Task: estimate the optB88-vdW result for LaNiO3 (R-3c) (+1.2% uniaxial strain along [1-100]) (remark: doubtful: the differences between the cells may be largely numerical noise or rounding).
Answer: density of states within about 0.2 eV of the Fermi level 0.315 states/eV per atom

Q: What does GGA-PBEsol give for an atomically thin sheet of titanium tin selenide TiSn₃Se₈ (lattice fixed to that of ZrSn₃Se₈)?
A: The density of states within about 0.2 eV of the Fermi level is 0.164 states/eV per atom.

Task: estimate the r²SCAN result for CsCl-type RhIn (Pm-3m) (+1% uniaxial strain along [111]).
Answer: density of states within about 0.2 eV of the Fermi level 0.586 states/eV per atom, mean Fermi velocity 3.912 10⁵ m/s, energy relative to the unstrained cell 0.962 meV/atom and uniaxial stress, positive in tension 1.972 GPa

Task: estimate the SG4 result for hexagonal nickel germanide Ni₂Ge (P6̄2m, hexagonal) (biaxially strained by -1% in the (0001) plane).
Answer: density of states within about 0.2 eV of the Fermi level 0.365 states/eV per atom

Task: estimate the WC result for cubic LuPo (Fm3̄m, cubic).
Answer: density of states within about 0.2 eV of the Fermi level 0.680 states/eV per atom and mean Fermi velocity 6.848 10⁵ m/s

Task: estimate the r2SCAN+D3(BJ) result for tetragonal RbCu₄Bi₃ intermetallic (P4/mmm, tetragonal) (remark: doubtful).
Answer: density of states within about 0.2 eV of the Fermi level 0.260 states/eV per atom

Task: estimate the HSE result for hexagonal PtNi₇ intermetallic (P6̄m2, hexagonal) (uniaxial [112̄0] strain of +1.5%) (remark: doubtful: the cell isn't fully relaxed).
Answer: density of states within about 0.2 eV of the Fermi level 0.272 states/eV per atom, spin polarisation near the Fermi level -23.20 %, largest spin moment on one atom 1.110 μB, energy relative to the unstrained cell -24.14 meV/atom and uniaxial stress, positive in tension 1.938 GPa

Q: What does optB86b-vdW give for tetragonal Ti₄VIn₃ intermetallic (I4/mmm, tetragonal) (uniaxial [100] strain of +3%)?
A: The density of states within about 0.2 eV of the Fermi level is 0.667 states/eV per atom.

Q: What does TPSS give for cubic TiVFeCo intermetallic (F4̄3m, cubic) (biaxially strained by +1.6% in the (001) plane)?
A: The density of states within about 0.2 eV of the Fermi level is 0.902 states/eV per atom, the mean Fermi velocity is 2.236 10⁵ m/s, the spin polarisation near the Fermi level is 64.86 % and the largest spin moment on one atom is 1.175 μB.

Task: estimate the r²SCAN result for LaZrAgN (Cmcm) (+2% biaxial strain in the (100) plane, other dimensions held).
Answer: density of states within about 0.2 eV of the Fermi level 0.529 states/eV per atom, energy relative to the unstrained cell 11.32 meV/atom and mean in-plane stress, positive in tension 4.534 GPa

Task: estimate the TM result for rhombohedral tin telluride Sn₂Te₃ (R3̄m, rhombohedral) (biaxially strained by +2.4% in the (0001) plane).
Answer: density of states within about 0.2 eV of the Fermi level 0.530 states/eV per atom

Q: What does r²SCAN give for PuRh2Si2 (I4/mmm) (+2% biaxial strain in the (100) plane) (remark: not the ground state)?
A: The density of states within about 0.2 eV of the Fermi level is 0.711 states/eV per atom, the spin polarisation near the Fermi level is 45.43 %, the largest spin moment on one atom is 5.133 μB, the energy relative to the unstrained cell is 4.492 meV/atom and the mean in-plane stress, positive in tension is 3.926 GPa.

Task: estimate the GGA-PBEsol result for rhombohedral SbFeO₃ (R3c, rhombohedral) (remark: not the ground state).
Answer: density of states within about 0.2 eV of the Fermi level 0.567 states/eV per atom, spin polarisation near the Fermi level -46.21 % and largest spin moment on one atom 3.834 μB

Task: estimate the GGA-PBEsol result for trigonal tungsten vanadium cobalt silicide W₂VCo₂Si₄ (P3m1, trigonal).
Answer: density of states within about 0.2 eV of the Fermi level 0.317 states/eV per atom

Task: estimate the optB86b-vdW result for Ca2MgGeN (P4/mmm).
Answer: density of states within about 0.2 eV of the Fermi level 0.474 states/eV per atom

Task: estimate the r2SCAN+rVV10 result for orthorhombic HfMo₅ intermetallic (Cmmm, orthorhombic).
Answer: density of states within about 0.2 eV of the Fermi level 0.446 states/eV per atom

Task: estimate the AM05 result for orthorhombic Ti₂BN (Cmcm, orthorhombic) (uniaxial [010] strain of +1.5%).
Answer: density of states within about 0.2 eV of the Fermi level 0.370 states/eV per atom

Task: estimate the GGA-PBEsol result for AuCuZn2 (Pmmn) (-1.6% biaxial strain in the (001) plane).
Answer: density of states within about 0.2 eV of the Fermi level 0.294 states/eV per atom, energy relative to the unstrained cell 1.785 meV/atom and mean in-plane stress, positive in tension -1.005 GPa

Task: estimate the r²SCAN result for tetragonal Pd₅CuAg₄ intermetallic (P4/mmm, tetragonal).
Answer: density of states within about 0.2 eV of the Fermi level 0.448 states/eV per atom

Task: estimate the r²SCAN result for ScTi4Tl5 (P4/mmm).
Answer: density of states within about 0.2 eV of the Fermi level 0.656 states/eV per atom, spin polarisation near the Fermi level -24.07 % and largest spin moment on one atom 0.500 μB

Task: estimate the r²SCAN result for tetragonal Ti₃Au₂In intermetallic (P4/mmm, tetragonal) (external pressure of 16 GPa).
Answer: density of states within about 0.2 eV of the Fermi level 0.638 states/eV per atom and spin polarisation near the Fermi level 7.96 %

Task: estimate the optB88-vdW result for rhombohedral Mg₂In₃ intermetallic (R3̄m, rhombohedral) ((112̄0) biaxial strain, ε∥ = -4.5%, ε⊥ = 0).
Answer: density of states within about 0.2 eV of the Fermi level 0.324 states/eV per atom

Task: estimate the HSE result for hexagonal LaLi₃Al₂ intermetallic (P6/mmm, hexagonal) (uniaxial [112̄0] strain of -0.5%) (remark: doubtful: the cells may differ in a second way, such as a distortion that only some of them made, so their differences needn't come from the stated change).
Answer: density of states within about 0.2 eV of the Fermi level 0.572 states/eV per atom

Q: What does GGA-PBEsol give for tetragonal europium copper silicide EuCu₂Si₂ (I4/mmm, tetragonal) (external pressure of 8 GPa)?
A: The density of states within about 0.2 eV of the Fermi level is 1.252 states/eV per atom, the spin polarisation near the Fermi level is 76.30 % and the largest spin moment on one atom is 6.364 μB.

Q: What does GGA-PBEsol give for Hf3Ge2 (P4/mbm) (at 10 GPa)?
A: The density of states within about 0.2 eV of the Fermi level is 0.647 states/eV per atom.

Task: estimate the HSE result for tetragonal FeMnPt₄Ni₄ intermetallic (P4mm, tetragonal) (remark: not the ground state).
Answer: density of states within about 0.2 eV of the Fermi level 0.330 states/eV per atom, spin polarisation near the Fermi level -37.73 % and largest spin moment on one atom 4.352 μB

Task: estimate the HSE result for hexagonal silver carbide Ag₃C (P6₃22, hexagonal) (lattice fixed to that of Pd₃C).
Answer: density of states within about 0.2 eV of the Fermi level 0.495 states/eV per atom

Task: estimate the r²SCAN result for α-Ti (P6₃/mmc, hexagonal) (shear strain of +4.5% between the [0001] and [112̄0] directions) (remark: doubtful: the average over energy may be far from the value at the Fermi level itself, and can even change the other way).
Answer: density of states within about 0.2 eV of the Fermi level 0.967 states/eV per atom

Q: What does r2SCAN+rVV10 give for rhombohedral tin phosphide SnP (R3̄m, rhombohedral)?
A: The density of states within about 0.2 eV of the Fermi level is 0.040 states/eV per atom.

Q: What does SCAN give for cubic TaMo₂ intermetallic (Fd3̄m, cubic) (lattice fixed to that of TaV₂)?
A: The density of states within about 0.2 eV of the Fermi level is 1.018 states/eV per atom.

Q: What does GGA-PBEsol give for NdPt2SiGe (I4mm) (+3.6% shear strain between [001] and [100]) (remark: doubtful: the average over energy may be far from the value at the Fermi level itself, and can even change the other way)?
A: The density of states within about 0.2 eV of the Fermi level is 1.570 states/eV per atom.

Task: estimate the optB88-vdW result for 2H-TaSe₂ (uniaxial [112̄0] strain of -2%).
Answer: density of states within about 0.2 eV of the Fermi level 0.819 states/eV per atom